Calculated properties

Br3CuFr4 (space group Cmmm) | SCAN0 | E_onset (α = 10 μm⁻¹): 3.779 eV | power reflection coefficient at 589 nm: 7.736 % | index of refraction n for 589 nm light: 1.771 | optical constant k at λ = 589 nm: 0.000 | index of refraction n for 193 nm light: 1.649 | optical constant k at λ = 193 nm: 0.348
Ag3Cd (space group P6_3/mmc), ε_biax = -1.5% in the (0001) plane | HSE | calculated band gap: 0.00 eV